{"formula": "amorphous In-Ga mixed oxide with a molar In-to-Ga ratio of 2:1", "case": "O atom (neighbours Ga at 1.92 Å (which has 5 O), Ga at 1.94 Å (4 O), In at 2.06 Å (5 O)), defect-free, melt-quenched sample 5, broadened by 1 eV, energy scale aligned to the experimental peak of ZnO", "xc": "r²SCAN with a full core hole", "remark": "such values missed their lab check; a learned potential made the glass", "X-ray absorption onset E_onset at the O K edge (0.25 Mb criterion) [eV]": 531.92, "centre of gravity of the oxygen K-edge X-ray absorption spectrum over 528–548 eV [eV]": 538.45, "X-ray absorption peak energy E_p (O K edge, 1st of 2 peaks) [eV]": 534.2, "energy position of oxygen K-edge XANES peak 2 of 2 [eV]": 537.2}
{"formula": "amorphous Ga-Zn mixed oxide with a molar Ga-to-Zn ratio of 2:1", "case": "mean spectrum of 8 random O atoms, defect-free, melt-quenched sample 4, broadened by 1 eV, energy scale aligned to the experimental peak of ZnO", "xc": "r²SCAN with half a core hole", "remark": "such values missed their lab check; a learned potential made the glass", "X-ray absorption onset E_onset at the O K edge (0.25 Mb criterion) [eV]": 532.62, "centre of gravity of the oxygen K-edge X-ray absorption spectrum over 528–548 eV [eV]": 539.16, "X-ray absorption peak energy E_p (O K edge, 1st of 2 peaks) [eV]": 535.4, "energy position of oxygen K-edge XANES peak 2 of 2 [eV]": 539.0}
{"formula": "amorphous Ga-Zn mixed oxide with a molar Ga-to-Zn ratio of 1:1", "case": "O atom (of a hydroxyl; neighbours Ga at 1.86 Å (which has 4 O), Zn at 2.02 Å (4 O); H at 0.986 Å; 0.99 Å from the defect) at interstitial H (charge +1; as a hydroxyl; nearest metals Ga at 2.3 Å, Ga at 2.3 Å, Zn at 2.4 Å, Ga at 2.7 Å and Zn at 3.0 Å), broadened by 1 eV, energy scale aligned to the experimental peak of ZnO", "xc": "r²SCAN with a full core hole", "remark": "such values missed their lab check; a learned potential made the glass; includes a lasting rearrangement of the glass", "X-ray absorption onset E_onset at the O K edge (0.25 Mb criterion) [eV]": 533.80, "centre of gravity of the oxygen K-edge X-ray absorption spectrum over 528–548 eV [eV]": 539.50, "X-ray absorption peak energy E_p (O K edge, 1st of 2 peaks) [eV]": 536.9, "energy position of oxygen K-edge XANES peak 2 of 2 [eV]": 538.8}
{"formula": "amorphous In-Ga oxide (In:Ga = 1:5)", "case": "O atom (neighbours Ga at 1.86 Å (which has 5 O), Ga at 1.87 Å (4 O), Ga at 1.90 Å (5 O); 3.82 Å from the defect) at an O vacancy (charge 0; the missing O was bonded to 3 Ga; nearest metals Ga at 1.5 Å, Ga at 1.8 Å, Ga at 2.1 Å, Ga at 3.2 Å and Ga at 3.5 Å), 1 eV broadening, energy scale calibrated to ZnO's measured peak", "xc": "r²SCAN with a full core hole", "remark": "such values missed their lab check; a learned potential made the glass", "X-ray absorption onset E_onset at the O K edge (0.25 Mb criterion) [eV]": 532.96, "centre of gravity of the oxygen K-edge X-ray absorption spectrum over 528–548 eV [eV]": 538.84, "X-ray absorption peak energy E_p (O K edge, 1st of 5 peaks) [eV]": 534.7, "energy position of oxygen K-edge XANES peak 2 of 5 [eV]": 536.2, "hν at O K-edge XAS peak 3 of 5 [eV]": 537.7, "X-ray absorption peak energy E_p (O K edge, 4th of 5 peaks) [eV]": 540.0}
{"formula": "amorphous Ga-Zn mixed oxide with a molar Ga-to-Zn ratio of 1:5", "case": "O atom (neighbours Ga at 1.88 Å (which has 4 O), Zn at 1.91 Å (4 O), Zn at 2.04 Å (5 O), Zn at 2.12 Å (5 O)), defect-free, melt-quenched sample 3, broadened by 1 eV, energy scale aligned to the experimental peak of ZnO", "xc": "r²SCAN with half a core hole", "remark": "such values missed their lab check; a learned potential made the glass", "X-ray absorption onset E_onset at the O K edge (0.25 Mb criterion) [eV]": 532.27, "centre of gravity of the oxygen K-edge X-ray absorption spectrum over 528–548 eV [eV]": 539.03, "energy of the absorption maximum in the single-peaked O K-edge spectrum [eV]": 535.8}
{"formula": "amorphous InGaZnO4", "case": "O atom (neighbours Ga at 1.85 Å (which has 4 O), In at 2.06 Å (5 O), In at 2.13 Å (6 O)), defect-free, quenched sample 5, 1 eV broadening, energy scale calibrated to ZnO's measured peak", "xc": "r²SCAN with a full core hole", "remark": "such values missed their lab check; a learned potential made the glass", "X-ray absorption onset E_onset at the O K edge (0.25 Mb criterion) [eV]": 531.93, "centre of gravity of the oxygen K-edge X-ray absorption spectrum over 528–548 eV [eV]": 538.51, "X-ray absorption peak energy E_p (O K edge, 1st of 2 peaks) [eV]": 533.7, "energy position of oxygen K-edge XANES peak 2 of 2 [eV]": 537.1}
{"formula": "amorphous In-Ga mixed oxide with a molar In-to-Ga ratio of 3:1", "case": "O atom (neighbours Ga at 2.10 Å (which has 5 O), In at 2.20 Å (5 O), In at 2.21 Å (5 O), In at 2.21 Å (6 O)), defect-free, melt-quenched sample 8, broadened by 1 eV, energy scale aligned to the experimental peak of ZnO", "xc": "r²SCAN with a full core hole", "remark": "such values missed their lab check; a learned potential made the glass", "X-ray absorption onset E_onset at the O K edge (0.25 Mb criterion) [eV]": 532.04, "centre of gravity of the oxygen K-edge X-ray absorption spectrum over 528–548 eV [eV]": 538.26, "X-ray absorption peak energy E_p (O K edge, 1st of 3 peaks) [eV]": 533.8, "energy position of oxygen K-edge XANES peak 2 of 3 [eV]": 536.4, "hν at O K-edge XAS peak 3 of 3 [eV]": 539.4}
{"formula": "amorphous In-Zn mixed oxide with a molar In-to-Zn ratio of 1:3", "case": "O atom (neighbours Zn at 1.94 Å (which has 3 O), Zn at 2.01 Å (4 O), Zn at 2.02 Å (4 O), Zn at 2.15 Å (4 O); 1.52 Å from the defect) at an O vacancy (charge +2; the missing O was bonded to 4 Zn; nearest metals Zn at 1.8 Å, Zn at 1.9 Å, Zn at 2.0 Å, Zn at 2.1 Å and Zn at 3.0 Å), broadened by 1 eV, energy scale aligned to the experimental peak of ZnO", "xc": "LAK with a full core hole on r²SCAN geometries", "remark": "such values missed their lab check; a learned potential made the glass", "X-ray absorption onset E_onset at the O K edge (0.25 Mb criterion) [eV]": 531.64, "centre of gravity of the oxygen K-edge X-ray absorption spectrum over 528–548 eV [eV]": 538.36, "X-ray absorption peak energy E_p (O K edge, 1st of 3 peaks) [eV]": 533.3, "energy position of oxygen K-edge XANES peak 2 of 3 [eV]": 536.1, "hν at O K-edge XAS peak 3 of 3 [eV]": 543.2}